Task: estimate the r2SCAN on HSE06 geometries result for a Ga-for-Zr substitution (Ga_Zr) in monoclinic ZrO2 in P21/c (charge +2, spin 3/2, about C1 symmetry, nucleus: O with 3 Zr at 2.09 to 2.17 Å and 1 O at 2.30 Å, 5.15 Å from the atom with the most spin) (remark: a lower, rearranged state exists).
Answer: quadrupolar coupling constant χ of oxygen-17 -4.66 MHz and Voronoi spin population of the atom 0.311 electrons

Task: estimate the PBE0-D3(BJ)//ωB97X-D3(BJ) result for the capture of a free electron by vapor-phase NbCl5(C2H4) with dissociation to NbCl5⁻ + C2H4 (remark: not checked against measurements).
Answer: 0 K thermochemical threshold energy -2.90 eV

Task: estimate the harmonic transition-state theory on RPBE//rev-vdW-DF2 result for the reaction IrCp(CO)2* + O* → Ir(CO)2* + cyclo[CH(O)CHCHCHCH]* on Ir(111) precovered with 5.0 O per nm² (A = 1.61 nm²) (remark: an adsorbate's ring lies on the surface, and has nearly left its metal; the barrier may be too low, as DFT didn't follow the whole path; DFT didn't follow the whole path; may be too fast, as any rise to the separated fragments isn't counted).
Answer: log10 k_fwd (s⁻¹ per site, unit coverages) at 200 °C 1.9, log10 k_fwd (s⁻¹ per site, unit coverages) at 300 °C 4.0 and log10 k_fwd (s⁻¹ per site, unit coverages) at 400 °C 5.4

Task: estimate the LAK on r2SCAN geometries result for an O atom (bonded to 1 In and 2 Ga; 2.96 Å from the defect) at an O vacancy holding one H (charge -1; as H on metal; the missing O was bonded to 1 In and 2 Ga; nearest metals Ga at 1.9 Å, Ga at 1.9 Å, Zn at 3.0 Å, Ga at 3.1 Å and Ga at 3.2 Å) in amorphous 1:2:1 indium-gallium-zinc oxide (remark: such values missed their lab check; a learned potential made the glass; it may ionize in a larger cell; metals trap two of the electrons, and in HSE06 such forms are almost never as stable as charge +1; includes a lasting rearrangement of the glass).
Answer: NQCC C_Q for ¹⁷O 5.60 MHz

Task: estimate the PBEsol ΔSCF on r2SCAN+rVV10 geometries result for a C atom (in C4F6; bonded to 2 C and F) of reacted hexafluorobutadiene (inserted into a surface Ge-Si bond) on Si0.5Ge0.5(100) with Si–OH and Ge–H on every dimer, alternating sides along the dimer row (surface coverage 0.82 nm⁻²) (remark: its lab check passed, but had no case like this; one random arrangement of the alloy; other products may be lower; less sure, as electrons probably drifted into a level that the hole pulls down).
Answer: C 1s binding energy (referenced to the vacuum level of the adsorbate-free surface, calibrated to one measured line) 292.04 eV

Q: What does PBEsol ΔSCF on r2SCAN+rVV10 geometries give for a C atom (in C2H6N; bonded to 3 H and N; one of 2 alike) of the adsorbed product of the step Ti(NMe2)4 → Ti(NMe2)3* + NMe2* on bare W(110) (coverage 0.88 per nm²) (remark: not checked against measurements; the product may have lower forms)?
A: The core-level C 1s binding-energy shift (relative to C bonded to 3 H and N in gaseous Ti(NMe2)4, a mean over 8 such atoms, after adding the adsorbate-free surface's work function) is -0.60 eV.

Task: estimate the rev-vdW-DF2 result for the bond-breaking step HCOOH* → CHOH* + O* on chlorine-precovered molybdenum (321), 7.2 Cl nm⁻² (A = 1.11 nm²) (remark: this method missed its lab check on clean surfaces' barriers; the layer rearranges into a higher form than its reference, and a lower one may exist; any barrier to entering the layer is left out).
Answer: E_TS relative to the gas-phase reactant -0.73 eV

Task: estimate the ωB97M-V//ωB97X-D3(BJ) result for the entrance-channel complex of the gas-phase MoH(O)2Br + AlH3 → MoH2(O)2 + AlH2Br exchange reaction (singlet state) (remark: not checked against measurements).
Answer: enthalpy relative to the separated reactants at 298 K -95.5 kJ mol⁻¹

Q: What does HISS + transition-state theory with r2SCAN prefactors give for hydrogen interstitial (H_i) in a-InGaZnO4 quenched at a rate of 270 K/ps (independent structural model 7 with 168 atoms) (remark: a learned potential made the glass; the activation energy is too high, to judge by measurements)?
A: The common logarithm of the pre-exponential diffusion constant D₀ in cm² s⁻¹, charge state +1, 100 to 400 °C is -0.5.

Q: What does r²SCAN give for a Sn-for-Y substitution (Sn_Y) in bixbyite Y2O3 (Y site with O coordination number 6 and average bond distance 2.28 Å, supercell moment 1 μB for charge 0, 0 μB for charge -1) (remark: one charge is never the lowest (negative U); such energies were too low in their lab check)?
A: The vertical PL energy, conduction band electron captured by the defect at q = 0 is 0.52 eV and the vertical electron photoionization energy of the defect in charge state -1 is 3.12 eV.

Q: What does HSE06 on r2SCAN geometries give for an In atom (bonded to 6 O; to 5 O without the defect; 3.53 Å from the defect) at an O vacancy (charge 0; the missing O was bonded to 3 In and 1 Zn; nearest metals In at 1.8 Å, In at 2.0 Å, Zn at 2.5 Å, In at 2.7 Å and In at 3.5 Å) in amorphous indium zinc oxide with an atomic In:Zn ratio of 1:3 (remark: such values missed their lab check, which had only other elements; a learned potential made the glass; it may ionize in a larger cell)?
A: The C_Q(¹¹⁵In) is -227 MHz.

Q: What does HSE06 + one-dimensional multiphonon theory give for a Sn-for-Mg substitution (Sn_Mg) in B1 MgO (net spin moment: 0 μB for charge +2, 1 μB for charge +1) (remark: one charge is never the lowest (negative U); from an extrapolated curve; near or past the s-wave limit, so it only shows fast capture; such values missed their lab check badly, and real capture can be far faster)?
A: The electron capture cross-section σ_n at 300 K via direct multiphonon emission, defect charge q = +2 before capture is 3.6e-12 cm², the electron capture cross-section σ_n at 150 K via direct multiphonon emission, defect charge q = +2 before capture is 7.1e-12 cm², the electron capture cross-section σ_n at 450 K via direct multiphonon emission, defect charge q = +2 before capture is 2.5e-12 cm², the electron capture coefficient C_n at 300 K by direct multiphonon capture, initial charge state +2 is 7.1e-05 cm³/s and the E_σ for electron capture near 300 K, initial charge state q = +2 is -0.02 eV.

Task: estimate the PBEsol on HSE06 geometries result for the S–Zr complex (S_N–Zr_Al) in wurtzite AlN (charge +1, spin 1/2, about Cs symmetry, nucleus: Al with 4 N at 1.86 to 1.90 Å, 3.23 Å from the atom with the most spin, mean of 2 alike) (remark: the sign means little, as η is near 1).
Answer: quadrupole coupling constant C_Q(²⁷Al) -2.90 MHz

Task: estimate the HSE06-D3(BJ)//r2SCAN+rVV10 result for the reaction CH3* + H* → CH4(g) (recombinative desorption) at two bonded surface atoms (In-CH3 and P-H) on otherwise clean InP(110) (1.47 nm² cell) (remark: r2SCAN+rVV10 missed its lab check on barriers; a higher saddle may lie on the way).
Answer: activation energy 1.86 eV and E_a,rev (from adsorbed products) 2.13 eV

Task: estimate the r²SCAN result for an O atom (bonded to 2 In and 1 Ga; 2.84 Å from the defect) at interstitial H (charge -1; as H on metal; nearest metals In at 1.7 Å, Ga at 2.7 Å, In at 2.8 Å, Ga at 2.8 Å and Ga at 3.4 Å) in amorphous indium gallium oxide with an atomic In:Ga ratio of 1:1 (remark: not checked against measurements; a learned potential made the glass; usually not the lowest form at this charge; without the cell's charged background, about 0.2 eV higher per unit of positive charge; with the core hole its sign may differ).
Answer: initial-state O 1s core-level shift (CLS) from the mean O binding energy in the defect-free film 0.05 eV and initial-state O 1s core-level binding energy shift relative to the same atom in the defect-free structure -0.20 eV

Task: estimate the DFT-LDA result for Pr-doped polar orthorhombic HfO2 (Pca2₁) with Pr on 18.8% of cation sites and charge-compensating vacancies on 4.69% of O sites (zero external stress, random alloy modelled by one Hf26Pr6O61 SQS) (remark: not checked against measurements; the polar phase is strongly distorted).
Answer: unit-cell parameter a 5.218 Å, lattice parameter b 5.079 Å and lattice parameter c 5.122 Å

Q: What does HSE06-D3(BJ)//r2SCAN+rVV10 give for the ligand transfer F* + B(CH3)3 → CH3* + BF(CH3)2, which hands CH3 to a top Al atom (originally bonded to 3 O and 3 F) on fluorinated α-Al2O3(0001), with 15.3 F per nm² (1.37 nm² cell) (remark: not checked against measurements; a surface atom is also pulled from its site; the product has a lower form)?
A: The E_rxn, isolated reactants to isolated products is 2.59 eV and the desorption energy (E_des) of the gas-phase product is 0.59 eV.

Task: estimate the r2SCAN+rVV10 result for the etch step (*O)2SiF2 + H2O(g) → (*O)SiF2(OH) + *OH (H2O breaking the Si-O back bond; once the site has reacted with 1 HF) on α-quartz SiO2(10-10) surface with 7.6 vicinal Si-OH groups per nm² (in-plane cell area of 1.31 nm²).
Answer: length of the new silicon–oxygen bond in the reaction product 1.61 Å and length of the new oxygen–hydrogen bond in the reaction product 0.98 Å

Task: estimate the RPBE//rev-vdW-DF2 result for atomic hydrogen on the Si-terminated (011) surface of PtSi (lattice axes b < a < c), precovered with 3.8 CH2CHCH2 per nm² (A = 1.58 nm²) (remark: the same calculation in rev-vdW-DF2 missed its lab check on clean surfaces).
Answer: formation energy relative to H2(g) -0.40 eV and change in adsorbate binding energy from the clean surface (positive = weakened, negative = strengthened) 0.19 eV

Q: What does DD-r2SCAN give for a Ru-for-Ti substitution (Ru_Ti) in rutile TiO2 in P42/mnm (net spin moment: 2 μB for charge +2, 3 μB for charge +1) (remark: depends on the cell's size; such values missed their lab check)?
A: The ħΩ (charge +2, +2/+1 configuration coordinate) is 27 meV, the Franck–Condon relaxation energy in charge state +1 after a vertical transition from charge state +2 is 0.89 eV, the mean number of phonons emitted (Huang–Rhys factor) on relaxing in charge state +1 from the charge +2 geometry is 25, the ħΩ (charge +1, +2/+1 configuration coordinate) is 28 meV and the emission FWHM at 0 K for electron capture in charge state +2 is 0.50 eV.

Task: estimate the HSE result for a Mo-for-Zn substitution (Mo_Zn) in B4 ZnO (charge +2, spin 1, about C3v symmetry, nucleus: Zn with 4 O at 1.96 to 2.03 Å, 3.45 Å from the atom with the most spin, mean of 3 alike) (remark: the isotropic part lacks core polarization).
Answer: isotropic hyperfine coupling constant of ⁶⁷Zn 4.41 MHz and ⁶⁷Zn anisotropic hyperfine constant b (A∥ = a + 2b) 0.26 MHz

Q: What does r2SCAN+rVV10 give for the etch step CF3I(g) → CF3 (on 1 O) + I (on 2 Hf), with the surface's O-Hf and Hf-O formed, and O-Hf and Hf-O parted (CF3I breaking its C-I bond) on bare monoclinic HfO2(001) (1.06 nm² cell) (remark: the surface is metastable, as it has a lower form)?
A: The zero-point energy contribution to the activation energy from the adsorbed state is -0.03 eV, the ZPE correction to the transition-state energy (vs. separated reactants) is -0.02 eV, the ZPVE correction to the adsorption energy before reaction is 0.02 eV and the change in zero-point energy from the separated reactants to the product is 0.07 eV.

Task: estimate the r2SCAN+rVV10 result for a Cl atom (bonded to 3 Ta of the surface) of the adsorbed product of the step SiH2Cl2 → SiH2Cl* + Cl* on bare Ta(110) (coverage 0.81 per nm²) (remark: the product may have lower forms).
Answer: shortest Cl–Ta bond length to the surface 2.53 Å, distance from Cl to the farthest surface Ta atom bonded to it 2.61 Å and z − z(top heavy atom of the adsorbate-free surface) 1.9 Å

Q: What does HSE06-D3(BJ)//r2SCAN+rVV10 give for the reaction In(OiPr)* + 2 F* → In vacancy + InF2(OiPr)(g) at a top In atom (originally bonded to 6 F) on InF3 (01-12) (cell area 1.17 nm²) (remark: not checked against measurements)?
A: The etch product desorption energy is 5.14 eV.

Q: What does ωB97M-V//ωB97X-D3(BJ) (ωB97X-V for some structures) give for the reactant complex of the gas-phase protolysis ReCl5 + N2H4 → Re(NH2NH)Cl4 + HCl (triplet) (remark: not checked against measurements; strong spin-orbit coupling is left out)?
A: The enthalpy relative to the separated reactants at 298 K is -132.2 kJ mol⁻¹.

Q: What does HSE give for the Sr–Sr complex (Sr_Hf–Sr_Hf) in ordered Hf0.5Zr0.5O2 in Pc (polar orthorhombic phase, Hf and Zr in alternate (001) planes, charge -1, spin 1/2, about C1 symmetry, nucleus: Hf with 7 O at 2.04 to 2.28 Å, 3.11 Å from the atom with the most spin) (remark: this charge is never the stable one; the isotropic part lacks core polarization)?
A: The isotropic hyperfine coupling constant of ¹⁷⁷Hf is -5.24 MHz and the dipolar ¹⁷⁷Hf hyperfine coupling constant T (A∥ = a_iso + 2T) is -0.26 MHz.

Q: What does G0W0@ωB97X-D3(BJ)//ωB97X-D3(BJ) give for gaseous Y(NH2)(OEt)2 (name: amidodiethoxoyttrium) (remark: not checked against measurements)?
A: The binding energy of occupied level 1, counted from the highest, with levels of like energy grouped is 8.8 eV, the binding energy of occupied level 2, counted from the highest, with levels of like energy grouped is 9.8 eV, the binding energy of occupied level 3, counted from the highest, with levels of like energy grouped is 10.0 eV, the binding energy of occupied level 4, counted from the highest, with levels of like energy grouped is 11.7 eV, the binding energy of occupied level 5, counted from the highest, with levels of like energy grouped is 13.0 eV and the binding energy of occupied level 6, counted from the highest, with levels of like energy grouped is 13.2 eV.

Q: What does harmonic transition-state theory on rev-vdW-DF2 give for N2H4(ad) → 2 NH2(ad) on Ru(0001) (PF3 precoverage: 2.9 nm⁻²) (A = 1.02 nm²) (remark: this method missed its lab check on clean surfaces' barriers)?
A: The log10 of the forward rate coefficient in s⁻¹ at 200 °C is 9.2, the log10 of the forward rate coefficient in s⁻¹ at 300 °C is 9.9, the log10 of the forward rate coefficient in s⁻¹ at 400 °C is 10.4 and the 300 °C reverse rate constant per site at unit coverages, log10(k/s⁻¹) is -4.2.

Q: What does DD-r2SCAN give for the Li–vacancy complex (Li_Be–V_Be) in wurtzite BeO in P63mc (minimum-energy configuration at every charge state) (remark: the pair may not be bound; not checked against measurements)?
A: The defect relaxation volume in charge state -2 at E_F = E_VBM is 9.0 Å^3, the Ω_rel for q = -2 with E_F at the conduction-band minimum is -7.3 Å^3, the slope of defect formation energy vs. (001) biaxial tensile strain, charge state -2, Fermi level at VBM is -418 meV/% and the dE^f/dε under [100] uniaxial tension, charge state -2, E_F = E_V is -157 meV/%.

Q: What does ωB97M-V/C-PCM//B3LYP-D4 give for the oxidation of the Si–Si bond in the silicon cluster model SiF3–Si(OH)3 by aqueous peracetic acid (explicit solvation by 3 extra waters, 1 molar etchant, oxidation in more than one elementary step) (remark: this method missed its lab check)?
A: The Gibbs free energy barrier at 25 °C (largest rise from the reactants or any preceding minimum) is 44.5 kJ mol⁻¹ and the log10 k (Eyring, per bond, k in s⁻¹, 25 °C, 1 M etchant) is 5.0.

Q: What does ωB97M-V/C-PCM//B3LYP-D4 give for the wet-etch step in which aqueous F⁻ together with NH4⁺ breaks the Ge-Si bond of GeH(SiH3)2-SiH3 (cluster model for SiGe) (explicit solvation by 3 extra waters, 1 molar etchant in preassociated form, direct channel, not via an adduct) (remark: this method missed its lab check; ωB97M-V's barriers for Ge and SiGe are far above those from measured etch rates)?
A: The Gibbs free energy barrier at 25 °C (largest rise from the reactants or any preceding minimum) is 177.7 kJ mol⁻¹ and the per-bond log10 TST rate (rate in s⁻¹) for 1 M preassociated etchant at T = 25 °C is -18.3.

Q: What does harmonic transition-state theory on RPBE//rev-vdW-DF2 give for the reaction Rh(cyclo[CCHCHCHCH])(CO)2* → Rh(CO)2* + cyclo[CCHCHCHCH]* on Rh(100) (remark: an adsorbate's ring lies on the surface, and has nearly left its metal)?
A: The log10 of the forward rate coefficient in s⁻¹ at 200 °C is 6.2, the log10 of the forward rate coefficient in s⁻¹ at 300 °C is 7.3 and the log10 of the forward rate coefficient in s⁻¹ at 400 °C is 8.1.